Calculated properties

| Crystal | Functional | Remark | σ over void-adjacent sites of E(2 OH) − E(molecule) [eV] |
|---|---|---|---|
| one H₂O added to a-Ga-Zn-O (Ga:Zn = 2:1), either as a molecule or as 2 OH | HSE06 | a learned potential made the glass; not checked against measurements, and a related check on crystals missed | 0.37 |